Simulation summary

AlNiAgTi (space group F4̄3m) by DFT-PBEsol -> density of states N(E) averaged over approximately E_F ± 0.2 eV 0.555 states/eV per atom, average electron speed at the Fermi level 3.235 10⁵ m/s, VRH shear modulus G 39.39 GPa, VRH-averaged elastic modulus E 108.8 GPa, elastic constant C11 172.2 GPa, elastic constant C12 143.5 GPa
BaIr2BAs (space group I4mm) by r²SCAN-L -> heat of formation -0.62 eV/atom
GaHgCdCsSe₄ (space group C2) by SevenNet-0 (machine-learned potential) -> highest phonon frequency at q = 0 for the cell used in the calculation 221.9 cm⁻¹
La2Zn2I (space group P-6m2) by HISS -> theoretical band-gap energy 0.00 eV
VTiGe (space group P4/nmm) by DFT (r2SCAN) -> heat of formation -0.64 eV/atom
Ag₂Li₆B (space group Fm3̄m) by BEEF-vdW -> heat of formation 0.14 eV/atom
IrFeLaSi₂ (space group I4̄m2) by hybrid DFT (HSE06) -> V/N 16.9 Å³ per atom
AlIn₃N₃As (space group Cm) by PBEsol+D3(BJ) (remark: doubtful: the gap is so narrow that the bands may be crossed or inverted) -> theoretical lowest direct band-gap energy E_dir 0.121 eV